First-principles data

inward migration of atomic nitrogen at the (110) surface of rhodium, nitrogen at 1.6 atoms per nm², moving from its lowest energy minimum at depths up to 2.15 Å to its lowest at depths of 2.15 to 4.3 Å
functional: rev-vdW-DF2
remark: run without spin, though it may be magnetic
zero-point-exclusive overall barrier height: 2.26 eV
ΔE_ZPE (transition state minus initial state): -0.02 eV
ν_0(300 °C): 6.5e+12 s⁻¹

amorphous In-Ga-Zn oxide (In:Ga:Zn = 3:1:2), O atom (bonded to 2 In and 1 Ga; to 3 In and 1 Ga without the defect; 3.64 Å from the defect) at interstitial H (charge -1; as a hydroxyl; nearest metals Zn at 2.2 Å, In at 2.4 Å, In at 2.6 Å, In at 2.7 Å and Ga at 3.0 Å)
functional: r2SCAN
remark: not checked against measurements; a learned potential made the glass; metals trap two of the electrons, and in HSE06 such forms are almost never as stable as charge +1; without the cell's charged background, about 0.2 eV higher per unit of positive charge; with the core hole its sign may differ
initial-state ΔBE(O 1s) vs. the O mean in the defect-free film: -0.48 eV
ΔE_B(O 1s, initial state) with respect to the same site in the defect-free cell: -0.47 eV